DFT results

crystal, symmetry, system, functional, remark, ΔE_f [eV]
Nb3Te2, "I4/mmm, #139", "Vac_Nb (q = 0) (9-fold site), 25-atom cell, Te-rich", PET-OMAD-S (machine-learned potential), doubtful: it includes the strain energy of another functional's geometry, 1.48
InGaSSe, "R3m, #160", "Vac_In (q = 0) (next to 1 Ga and 3 S), 32-atom cell, from the pure elements", PET-OMat-S+D3(BJ) (machine-learned potential), -, 3.13
Cu2PtC6N8H6, P-3m1, "neutral C-on-Cu antisite, 69-atom cell, from the pure elements", vdW-DF-C09, doubtful: it includes the strain energy of another functional's geometry, 8.19
Sr2Cu4GeAs3, "P-4m2, #115", "Ge_As (q = 0) (5-fold site), 30-atom cell, from the pure elements", DFT (PBEsol), -, 0.69
H4CoO2Br2, "C2/m, #12", "Kr_i (q = 0), 27-atom cell, from the pure elements", HSE06 hybrid DFT, doubtful: it includes the strain energy of another functional's geometry, 1.90
HfZr3N, "Pm-3m, #221", "Vac_Hf (q = 0), 40-atom cell, from the pure elements", AM05, doubtful: it includes the strain energy of another functional's geometry, 2.32
Ca5MgS6, "C2/m, #12", "O_i (q = 0), 36-atom cell, from the pure elements", r2SCAN+D3(BJ), doubtful: it includes the strain energy of another functional's geometry, -0.91
NbCuAl, "I4mm, #107", "Vac_Nb (q = 0), 27-atom cell, from the pure elements", SevenNet-l3i5 (machine-learned potential), -, 1.45